First-principles data

4H-SiC (space group P6<sub>3</sub>mc), Ti<sub>Si</sub>-V<sub>C</sub> associate, 4H polytype, charge -1, spin 1/2, on the hexagonal site of C and the quasi-cubic site of Si, about Cs symmetry, nucleus: Si with 4 C at 1.85 to 1.89 Å, 3.12 Å from the atom with the most spin, mean of 2 alike
functional: HSE06
remark: the isotropic part lacks core polarization
isotropic ²⁹Si hyperfine coupling a: -10.8 MHz
axial ²⁹Si hyperfine coupling b (A∥ = a + 2b): 0.37 MHz

zinc-blende Si<sub>0.5</sub>Ge<sub>0.5</sub> (space group F-43m), V<sub>Si</sub>-H<sub>i</sub> associate, an ordered alloy, charge -2, spin 1/2, about Cs symmetry, nucleus: Si with 4 Ge at 2.40 to 2.43 Å, 4.47 Å from the atom with the most spin, mean of 2 alike
functional: r2SCAN on HSE06 geometries
remark: rough, as it's sensitive to the k-mesh; the isotropic part lacks core polarization
isotropic ²⁹Si hyperfine coupling a: -10.8 MHz
axial ²⁹Si hyperfine coupling b (A∥ = a + 2b): -1.71 MHz

Si, Ge<sub>Si</sub>-Zn<sub>Si</sub> associate, charge -1, spin 1/2, about Cs symmetry, nucleus: Si with 4 Si at 2.36 Å, 5.91 Å from the atom with the most spin, mean of 2 alike
functional: DD-PBE0 on HSE06 geometries
remark: sensitive to the k-mesh; the isotropic part lacks core polarization
isotropic ²⁹Si hyperfine coupling a: -6.48 MHz
axial ²⁹Si hyperfine coupling b (A∥ = a + 2b): -1.86 MHz

orthorhombic Si<sub>2</sub>N<sub>2</sub>O (space group Cmc2<sub>1</sub>), Al<sub>Si</sub>-V<sub>N</sub> associate, charge -1, spin 1/2, about C1 symmetry, nucleus: Si with 1 O at 1.63 Å and 3 N at 1.70 to 1.72 Å, 5.81 Å from the atom with the most spin
functional: HSE06
remark: the isotropic part lacks core polarization
isotropic ²⁹Si hyperfine coupling a: -25.2 MHz
axial ²⁹Si hyperfine coupling b (A∥ = a + 2b): -2.07 MHz

α-quartz SiO2 (space group P3221), Mg on Si's site next to P on Si's site, charge 0, spin 1/2, about C1 symmetry, nucleus: Si with 4 O at 1.60 to 1.65 Å, 1.65 Å from the atom with the most spin
functional: PBEsol on HSE06 geometries
remark: HSE06, which gave the structure, may spread the hole too far; the isotropic part lacks core polarization
isotropic ²⁹Si hyperfine coupling a: 24.4 MHz
axial ²⁹Si hyperfine coupling b (A∥ = a + 2b): -0.72 MHz

beta-Si3N4 (space group P63/m), P on Si's site next to a vacancy of N, charge -1, spin 1/2, on the N site with 3 Si at a mean 1.74 Å, about C1 symmetry, nucleus: Si with 3 N at 1.78 to 1.83 Å, 2.82 Å from the atom with the most spin
functional: HSE06
remark: this charge is never the stable one; the isotropic part lacks core polarization
isotropic ²⁹Si hyperfine coupling a: -402 MHz
axial ²⁹Si hyperfine coupling b (A∥ = a + 2b): -20.0 MHz